Co migration by the vacancy mechanism in RuTi [Pm-3m] (on Ru's site, paired with a vacancy of Ru) was studied in RPBE on r2SCAN geometries, where its m_Co at the TS equals 0.76 Bohr magnetons.

Within RPBE on r2SCAN geometries, a Co_{W} center in tungsten semicarbide [No. 162] is found to have a local magnetic moment on Co of 0.66 Bohr magnetons.

Within r2SCAN, a Co_{i} center in hafnium metal [No. 194] is found to have a local magnetic moment on Co of 0.0 Bohr magnetons, a relaxation volume of 14.8 Å^3 and a closest Co-Hf contact of 2.36 Å.

Co substituting for Al at the (111) antiphase boundary in scandium trialuminide [No. 221] (rigid-body shift (1/2)[1-10]) was studied in r2SCAN, where its magnetic moment of Co at the site nearest the fault plane equals 1.59 Bohr magnetons and its magnetic moment of the cobalt atom at a site remote from the fault plane equals 1.60 Bohr magnetons.

Within PBEsol on r2SCAN geometries, a Co_{Ti} center in Ti2AlC [No. 194] is found to have a local magnetic moment on Co of 0.0 Bohr magnetons.

Within RPBE on r2SCAN geometries, vacancy-mediated cobalt diffusion in molybdenum monophosphide [No. 187] (occupying the P lattice site, associated with a missing P atom) is found to have a m_Co at the TS of 1.06 Bohr magnetons.

Within RPBE on r2SCAN geometries, Co migration by the vacancy mechanism in Ti3SiC2 [P63/mmc] (on Si's site, paired with a vacancy of Si) is found to have a m_Co at the TS of 0.0 Bohr magnetons.

Vacancy-mediated cobalt diffusion in dimolybdenum nitride [No. 141] (occupying the Mo lattice site, associated with a missing Mo atom) was studied in PBEsol on r2SCAN geometries, where its m_Co at the TS equals 0.26 Bohr magnetons.

Within r2SCAN, a Co_{Ti} center in titanium [No. 194] is found to have a local magnetic moment on Co of 1.54 Bohr magnetons, a relaxation volume of -6.6 Å^3 and a closest Co-Ti contact of 2.61 Å.

Vacancy-mediated cobalt diffusion in iridium [No. 225] (occupying the Ir lattice site, associated with a missing Ir atom) was studied in RPBE on r2SCAN geometries, where its local magnetic moment on Co in the most stable configuration equals 1.25 Bohr magnetons.

Vacancy-mediated cobalt diffusion in tungsten monocarbide [No. 187] (occupying the W lattice site, associated with a missing W atom) was studied in RPBE on r2SCAN geometries, where its m_Co at the TS equals 0.0 Bohr magnetons.

Within r2SCAN, a Co_{V} center in vanadium aluminium carbide [No. 194] is found to have a local magnetic moment on Co of 1.16 Bohr magnetons, a relaxation volume of -1.6 Å^3 and a closest Co-C contact of 2.01 Å.

Within RPBE on r2SCAN geometries, Co migration by the vacancy mechanism in TaSi2 [P6222] (on Si's site, paired with a vacancy of Si) is found to have a local magnetic moment on Co in the most stable configuration of 0.51 Bohr magnetons.

Vacancy-mediated cobalt diffusion in niobium subnitride [No. 162] (occupying the Nb lattice site, associated with a missing Nb atom) was studied in HSE06 on r2SCAN geometries (remark: a hybrid on so coarse a k-mesh is unreliable in a metal), where its local magnetic moment on Co in the most stable configuration equals 2.11 Bohr magnetons.

Vacancy-mediated cobalt diffusion in ruthenium metal [No. 194] (occupying the Ru lattice site, associated with a missing Ru atom) was studied in optB86b-vdW on r2SCAN geometries, where its m_Co at the TS equals 0.0 Bohr magnetons.

Within PBEsol on r2SCAN geometries, a Co_{Si} center in pentatitanium trisilicide [No. 193] is found to have a local magnetic moment on Co of 0.0 Bohr magnetons.